r2SCAN run on gold diffusion in bulk face-centered cubic copper (remark: this method missed its lab check) finished: energy difference between substitutional Au and the most stable state of Au there = 0.00 eV, energy difference between the substitutional Au–vacancy pair on Cu sites and the most stable state of Au there = 0.99 eV